First-principles data

Within r²SCAN, a (110) slab of V-Sn compound VSn (I4/mmm, No. 139) (9.0 Å thick) is found to have a surface energy of 1.3 J/m².
Within HSE06, a (110) slab of Mg-Ag-In compound Mg5AgIn4 (P4/mmm, No. 123) (6.9 Å thick) is found to have a density of states within about 0.2 eV of the Fermi level of 0.477 states/eV per atom.
The (11-20) surface of Au2AgInSb (P3m1) (8.6 Å film) was studied in MS-PBEl (remark: doubtful: it includes the strain energy of another functional's geometry), where its surface energy equals 0.5 J/m².
N substituting for Se (site 2 of 2) in Mo4SSe2Te5 (Cm) (1 in 4) was studied in rVV10, where its substitution energy equals 1.1 eV.
Within LDA, neutral silver on the indium site (AgIn) (next to 9 Ag and 3 In) in Ag-In compound Ag5In4 (P-1, No. 2) (36-atom host supercell) is found to have a density of states within about 0.4 eV of the Fermi level of 0.331 states/eV per atom.
Substitutional antimony on the selenium site (SbSe) (site 2 of 2) in a sheet of Mo4S5Se2Te (site fraction 1/8) was studied in HSEsol, where its calculated widest gap near the Fermi level equals 1.248 eV, its net spin moment of the cell equals 1 μB and its largest spin moment on one atom equals 0.234 μB.
Within GW (G₀W₀@r²SCAN), the (11-20) surface of KBaBi (P63/mmc) (12.1 Å film) is found to have a calculated band gap of 0.6 eV.
A (110) slab of K2NaIrH6 (potassium sodium iridium hydride) (Fm-3m, No. 225) (5.7 Å thick) was studied in SevenNet-l3i5 (machine-learned potential), where its surface energy equals 0.2 J/m².
the Nb-Fe compound Nb5Fe (C2/m, No. 12) was studied in r²SCAN, where its calculated band gap equals 0.0 eV.
Neutral iron on the platinum site (FePt) in Fe-Rh-Pt compound Fe4RhPt (F-43m, No. 216) (24-atom host supercell) was studied in PBEsol, where its density of states within about 0.4 eV of the Fermi level equals 1.179 states/eV per atom, its spin polarisation near the Fermi level equals 20.26 %, its net spin moment of the cell equals 40.06 μB and its largest spin moment on one atom equals 2.934 μB.
Substitutional rhenium on the manganese site (ReMn) in W-Mn-Al compound WMn4Al (F-43m, No. 216) (site fraction 1/16) was studied in PBEsol (remark: doubtful), where its net spin moment of the cell equals 5.904 μB.
Within HISS, a (100) slab of LaCuO3 (lanthanum copper oxide) (P21/c, No. 14) (12.8 Å thick) is found to have a calculated smallest direct gap of 3.477 eV.
Within BEEF-vdW, Cd2Sn2BiSb3 (cadmium tin bismuth antimonide) (C2, No. 5) (remark: doubtful: it includes the strain energy of another functional's geometry) is found to have an energy of mixing from CdSnBi2 and CdSnSb2 in the I-42d structure of 0.696 meV/atom.
NpO (Fm-3m) was studied in SevenNet-l3i5 (machine-learned potential), where its shear modulus (Hill average) equals 98.71 GPa, its Young's modulus (Hill average) equals 249.1 GPa, its elastic constant C11 equals 345.2 GPa, its elastic constant C12 equals 89.07 GPa, its elastic constant C44 equals 82.87 GPa and its Poisson's ratio (Hill average) equals 0.262.
Within PET-MAD-S 1.6 (machine-learned potential), the Y-Rh-Bi compound YRhBi2 (P4/nmm, No. 129) is found to have a shear modulus (Hill average) of 23.26 GPa, a Young's modulus (Hill average) of 62.33 GPa, an elastic constant C11 of 98.34 GPa, an elastic constant C12 of 56.00 GPa, an elastic constant C13 of 45.09 GPa and an elastic constant C33 of 95.82 GPa.
Within r²SCAN+SOC, a neutral B interstitial in Hf3Zr3In (P63/m) (28-atom cell, from the pure elements) (remark: doubtful: it includes the strain energy of another functional's geometry) is found to have a formation energy of -1.0 eV.
Within vdW-DF3-opt1, a (110) slab of Ti-Pd-Ni-Al compound TiPdNiAl (F-43m, No. 216) (12.8 Å thick) (remark: doubtful: it includes the strain energy of another functional's geometry) is found to have a surface energy of 1.9 J/m².
A (100) surface slab of Zr2AlSi2 (zirconium aluminum silicide) (thickness t ≈ 8 Å (ordered-cell indices)) was studied in r²SCAN, where its density of states within about 0.2 eV of the Fermi level equals 0.503 states/eV per atom.
Within PET-OMat-S (machine-learned potential), the Ti-Zn-Al compound Ti5Zn4Al (P4/mmm, No. 123) is found to have a volume of 16 Å³ per atom.
Within SCAN+rVV10, a neutral C interstitial in RhPd3 (Pm-3m) (32-atom cell, Pd-rich) (remark: doubtful: it includes the strain energy of another functional's geometry) is found to have a formation energy of 0.3 eV.
A neutral lanthanum-site vacancy (VLa) (3-fold site) in ordered La4As2.5P0.5 (I-4, No. 82) (28-atom supercell, referenced to the pure elements) was studied in HSE06 (remark: doubtful: it includes the strain energy of another functional's geometry), where its formation energy equals 1.8 eV.
Neutral interstitial hydrogen (H_i) in barium aluminum niobate (P4/mmm, No. 123) (30-atom host supercell) was studied in SCAN, where its calculated widest gap near the Fermi level equals 1.597 eV and its calculated gap between filled and empty levels equals 0.000 eV.
La2Sb (lanthanum antimonide) (P4/nmm, No. 129) was studied in r²SCAN, where its density of states within about 0.2 eV of the Fermi level equals 1.026 states/eV per atom.
A (101) slab of Fe-Au compound FeAu4 (I4/mmm, No. 139) (8.4 Å thick) was studied in r²SCAN, where its surface energy equals 1.2 J/m².